DFT results

Formula, Symmetry, Functional, Result
Hg1 Mg1 S2, Pmc21, TASK, electron effective mass 0.29 m_e
Mg2 Y1, P6/mmm, vdW-DF-cx, "resistivity times mean free path, ρλ (in the basal plane) 16.77 10⁻¹⁶ Ω m²; resistivity times mean free path, ρλ (along c) 9.687 10⁻¹⁶ Ω m²"